Calculated properties

compound; symmetry; system; theory; remark; result
N_O + H near the interface of amorphous HfO2 on amorphous InGa3Zn2O8; -; within non-crystalline InGa3Zn2O8, 2.3 Å from interface no. 1; DFT (r2SCAN); "one site in one model; a metastable level in HSE06; the glass itself may hold the carrier; the passivant doesn't stay bonded at the defect; includes a wider rearrangement of the stack; its depth differs with its charge; the same calculation in HSE06 missed its lab check"; "E(+5/+4) − E_V, with E_V of amorphous InGa3Zn2O8 1.44 eV; E(+4/+2) − E_V, with E_V of amorphous InGa3Zn2O8 1.11 eV"
Cu; Fm-3m; ordered alloy with Sc on 1 of 16 Cu sites, neutral Cu15Sc cell of symmetry Im-3m, in tension along [110], other stresses relaxed; DFT (r2SCAN); -; "strain energy at 1% tensile strain 0.5 meV atom⁻¹; strain energy at 2.5% tensile strain 2.6 meV atom⁻¹; strain energy at 3.8% tensile strain 5.3 meV atom⁻¹; strain energy at 4.4% tensile strain 6.9 meV atom⁻¹; strain energy at 5% tensile strain 8.6 meV atom⁻¹; strain energy at 6.2% tensile strain 12.1 meV atom⁻¹"
a 4-atom Zn cluster on bare Ge(100), with buckled dimers (p(2×2)); -; lowest form found, unreacted with the surface; r2SCAN+rVV10; "this method missed its lab check; may include a change of the surface itself"; "−E_form per atom of the adsorbed cluster, relative to isolated adatoms (positive = stable) 0.19 eV; detachment energy of one atom to an isolated adatom 0.08 eV; E_f/atom, referenced to the bulk metal 0.25 eV; average binding energy per atom of the supported cluster, free-atom reference (positive = bound) 1.44 eV; energy to split into supported clusters of 2 and 2 atoms 0.25 eV"
hydroxylated monoclinic HfO2(-111) surface bearing 2.3 terminal OH and 2.3 bridging OH per nm²; -; reaction O-H* + SiH3Me → O-SiH2Me* + H2 (first ligand exchange), lateral cell size 1.31 nm²; RPBE//r2SCAN+rVV10; not checked against measurements; "reactant adsorption energy (negative if bound) 0.22 eV; reaction energy from separated reactants to separated products -0.45 eV; E(separated products) − E(separated reactants) at the best site found -0.30 eV; relative energy of the adsorbed product state before desorption (separated reactants = 0) -0.42 eV; gaseous product desorption energy -0.03 eV"
unsupported (111) nanosheet comprising 10 cationic layers of orthorhombic Pca21-Hf0.5Zr0.5O2; -; polarization along the c axis, alternating Hf/Zr layers, bare surfaces; one-shot HSE06 on r2SCAN+rVV10 orbitals and geometries; not checked against measurements; E(parent bulk) − E(monoclinic P21/c bulk) 66.1 meV per cation
rutile TiO2 with 2 Sc for Ti and 1 W for Ti in 16 formula units; -; lowest arrangement found, stress-free, space group Cm, the ideal rutile cell's axes a ≤ b; PBEsol on r2SCAN+rVV10 geometries; "not checked against measurements; the rutile cell can't hold a distortion that may lower it"; "average scandium Born charge along a 4.39 e; mean Sc BEC along b 4.39 e; site-averaged BEC of Sc along c 5.23 e; average oxygen Born charge along a -3.00 e; mean O BEC along b -3.00 e; site-averaged BEC of O along c -3.62 e"
the reactant complex of the gas-phase ligand exchange InF3 + Si(CH3)3(N(CH3)2) → In(N(CH3)2)F2 + SiF(CH3)3; -; singlet; PBE0-D3(BJ)//ωB97X-D3(BJ); not checked against measurements; H − H(separated reactants) at 298 K -158.2 kJ/mol
the aqueous cleavage of the Si-O bond of Si(OH)F2-OSiH3 (a cluster model of SiO2) by HF; -; 6 further explicit waters, etchant at 1 mol/L, associative path; r2SCAN-D4/SMD//B3LYP-D4; this method missed its lab check; "ΔG of the reactant complex vs. separated reactants (25 °C) 11.4 kJ/mol; ΔG_TS1 relative to the sum of the isolated reactants (Si–F bond making, T = 25 °C) 25.4 kJ/mol; free-energy difference at 25 °C (first intermediate, an adduct, minus separated reactants) -4.4 kJ/mol; G(INT2, adduct) − G(separated reactants) at 25 °C 24.6 kJ/mol; Gibbs free energy change from the isolated reactants to transition state 3 (silicon–oxygen bond scission) at 25 °C 34.3 kJ/mol; relative free energy of the product complex (PC) at 25 °C, with the sum of the isolated reactants set to zero 12.7 kJ/mol"
RhO(CH2CHCHCH2)(a) → RhO(a) + CH2CHCHCH2(a) on the rhodium (100) surface; -; -; harmonic transition-state theory on r2SCAN+rVV10//rev-vdW-DF2; the same calculation in rev-vdW-DF2 missed its lab check on barriers; "base-10 logarithm of the forward reaction rate constant in s⁻¹ at 200 °C 8.7; base-10 logarithm of the forward reaction rate constant in s⁻¹ at 300 °C 9.4; base-10 logarithm of the forward reaction rate constant in s⁻¹ at 400 °C 9.9; common logarithm of the rate constant of the back reaction in s⁻¹ per site, at 300 °C and unit coverages 9.1"
clean InP(110) surface after uptake of 10.9 H atoms/nm²; -; reaction H(g) → H(surface), A = 1.47 nm² per surface cell; r2SCAN+rVV10; "this method missed its lab check on metals; a rebuilt layer, which a real surface needn't reach"; mean energy of reaction for building up this coverage from zero -2.43 eV
α-alumina; -; Mg–Ge defect pair (Mg_Al–Ge_Al), charge +1, spin 1/2, about C1 symmetry, nucleus: O with 3 Al at 1.85 to 2.22 Å and 1 Mg at 2.01 Å, with the most spin; r2SCAN on HSE06 geometries; "HSE06, which gave the structure, may spread the hole too far; in a test radical the isotropic part was over 25% off the all-electron value"; "isotropic ¹⁷O hyperfine constant A_iso -66.0 MHz; axial component of the ¹⁷O hyperfine tensor, (A∥ − A_iso)/2 -85.5 MHz"
α-cristobalite SiO2(101) with a single-silanol density of 4.9 nm⁻²; -; "reaction O-AlMeCl* + H → O-AlCl* + CH4 (ligand's removal by a hydrogen atom; following O-H* + AlMe2Cl → O-AlMeCl* + CH4; the grafted Al is bonded to one O and one OH of the surface), lateral cell size 1.63 nm²"; rev-vdW-DF2//r2SCAN+rVV10; not checked against measurements; "reactant adsorption energy (negative if bound) -0.07 eV; reaction energy from separated reactants to separated products -1.06 eV; relative energy of the adsorbed product state before desorption (separated reactants = 0) -1.21 eV; gaseous product desorption energy 0.15 eV"
gallium nitride (GaN); -; Be–B defect pair (Be_i–B_Ga), charge +1, spin 1/2, about Cs symmetry, nucleus: Ga with 4 N at 1.93 to 2.08 Å, 2.5 Å from the atom with the most spin, mean of 2 alike; DD-PBE0 on HSE06 geometries; this charge is never the stable one; "⁶⁹Ga quadrupolar coupling constant C_Q 30.4 MHz; Voronoi atomic spin population ρ 0.037 electrons"
zirconium carbide (ZrC); Fm-3m; vacancy-assisted Rh migration, at a Zr lattice site with a paired Zr vacancy, rich limits bounded by the pure elements or by spontaneously forming vacancies, no competing compounds included; DFT (r2SCAN); "this method missed its lab check; a lower path may be missing; diffusion in real samples may be far faster"; "Q with thermal equilibrium vacancies (Zr-rich limit) 10.74 eV; Q with thermal equilibrium vacancies (C-rich limit) 9.59 eV"
bare Ru(0001); -; band of the antisymmetric C-H stretch of CH3 bonded to N (2 modes per cell) at the reacting site after the step SiMe3* → SiMe2* + Me* (earlier: SiMe3(NMe2) dissociates at its bond to NMe2), 1.0 nm² cell; rev-vdW-DF2; the product may have lower forms; d_avg of the bonds involved in the stretching mode 1.108 Å
monoclinic gallium oxide; -; Ge–Fe defect pair (Ge_Ga–Fe_Ga), charge +1, spin 5/2, on the Ga site with 4 O at a mean 1.84 Å and the Ga site with 6 O at a mean 2.00 Å, about C1 symmetry, nucleus: Ga with 4 O at 1.83 to 1.86 Å, 3.28 Å from the atom with the most spin; r2SCAN on HSE06 geometries; -; "⁶⁹Ga quadrupolar coupling constant C_Q 13.8 MHz; Voronoi atomic spin population ρ 0.007 electrons"
a-In-Zn-O (cation ratio In:Zn = 5:1); -; O atom (bonded to 4 In at 2.05 to 2.20 Å), melt-quench model no. 5, without defects; DFT (r2SCAN); "such values missed their lab check; a learned potential made the glass"; "¹⁷O QCC (C_Q) 2.83 MHz; EFG asymmetry parameter η 0.55"
interstitial hydrogen near the interfaces of a HfO2/SiO2 bilayer dielectric on Si(110); -; 1.2 Å into the Si from interface 1, the upper (110) face of Si against SiO2, bonded to 1 O at charge +1, bonded to 1 Si at charge -1; hybrid DFT (HSE06); "one site in one model; its depth differs with its charge"; "total spin magnetization in charge state -1 0.00 μ_B; H–Si bond length, the shortest bond of the H atom, in charge state -1 1.520 Å; q_IAO(H), charge state -1 -0.16 e"
(001) CuCl2; -; reaction Cu* + 2 Cl* + 2 Hacnac(g) → Cu vacancy + Cu(acnac)2(g) + 2 HCl(g) (acnac = 4-iminopent-2-en-2-olate) at a top Cu atom (originally bonded to 4 Cl), A = 1.67 nm² per surface cell; RPBE//r2SCAN+rVV10; "r2SCAN+rVV10 missed its lab check on which materials etch; a lower magnetic state may exist; its electronic state is in doubt"; total reaction energy per atom removed 1.41 eV
Ni_6 on bare wz-ZnO(10-10); -; lowest total energy among the structures sampled, no cluster-surface reaction; r2SCAN+rVV10; this method missed its lab check; "E_f/atom, referenced to the bulk metal 1.40 eV; average binding energy per atom of the supported cluster, free-atom reference (positive = bound) 3.44 eV; energy to split into supported clusters of 4 and 2 atoms 1.44 eV"
short-circuited TaN(111)/Pca2_1-Hf0.5Zr0.5O2(001)/TaN(111) heterostructure with each electrode terminated by its Ta plane; -; 8 cation planes thick, ordered alloy, rock-salt TaN strained to fit the film, abrupt single-domain model, polarization counted from cubic fluorite, with 1 O added for each outermost cation at its top interface, polarized away from the top interface, planes counted from the interface that the polarization points away from; r2SCAN+rVV10; not checked against measurements; "DOS(E_F) of cation plane 1 0.022 per eV per cation; DOS(E_F) of cation plane 2 0.0012 per eV per cation; DOS(E_F) of cation plane 3 0.00010 per eV per cation; DOS(E_F) of cation plane 4 1.2e-05 per eV per cation; DOS(E_F) of cation plane 5 5.7e-05 per eV per cation; DOS(E_F) of cation plane 6 0.00075 per eV per cation"
IGZO (InGaZnO4); P2/m; F–Li defect pair (F_i–Li_Zn), cation-ordered cell, M = 3 μB at charge +1, M = 2 μB at charge 0, metastable structure in charge state 0; HISS; "the same atoms are lower as another defect; from an extrapolated curve; such barriers missed their lab check, and real ones can be far lower"; "classical barrier for electron capture at charge state +1 (configuration-coordinate diagram) 0.63 eV; Marcus activation energy for electron capture by the defect in charge state +1 0.64 eV; classical hole-capture energy barrier from the crossing of the configuration-coordinate curves, initial charge 0 0.07 eV; Marcus-theory energy barrier to hole capture, initial charge 0 0.08 eV"
exchange reaction ScBr3(g) + SiCl(CH3)3(g) → ScBr2Cl(g) + SiBr(CH3)3(g); -; -; transition-state theory with Eckart tunneling on ωB97M-V//ωB97X-D3(BJ); "not checked against measurements; overstated, as the saddle lies below the reactants"; "common logarithm of the high-pressure limiting rate coefficient in cm³ molecule⁻¹ s⁻¹ at 100 °C -14.7; common logarithm of the high-pressure limiting rate coefficient in cm³ molecule⁻¹ s⁻¹ at 200 °C -14.8; common logarithm of the high-pressure limiting rate coefficient in cm³ molecule⁻¹ s⁻¹ at 300 °C -14.8; common logarithm of the high-pressure limiting rate coefficient in cm³ molecule⁻¹ s⁻¹ at 400 °C -14.9"
isolated Bi adatom on Al(110); -; -; r2SCAN+rVV10; -; "nearest-neighbour distance to Al at the preferred adsorption site 2.93 Å; z_ad − z_top(clean) at the lowest-energy site 1.63 Å; q_Bader at the most stable adsorption site -0.82 e; absolute Hirshfeld spin moment of the adatom at its most stable site 0.00 μ_B"